Simulation summary

## 4H-SiC, Pd replacing Si, 4H polytype, charge +1, spin 1/2, on the hexagonal site of Si, about C3v symmetry, nucleus: C with 4 Si at 1.88 to 1.89 Å, 6.36 Å from the atom with the most spin, mean of 3 alike
PBEsol on HSE06 geometries results
carbon-13 contact hyperfine coupling: 8.39 MHz
b(¹³C) (where A∥ = a + 2b): 1.40 MHz
atomic spin population (Voronoi partitioning): 0.014 electrons

## diamond (C), substitutional S atom, charge -1, spin 1/2, about C2v symmetry, nucleus: C with 4 C at 1.53 to 1.58 Å, 2.67 Å from the atom with the most spin, mean of 2 alike
PBEsol on HSE06 geometries results
remark: probably depends on the cell's size
carbon-13 contact hyperfine coupling: 71.5 MHz
b(¹³C) (where A∥ = a + 2b): 0.52 MHz
atomic spin population (Voronoi partitioning): 0.015 electrons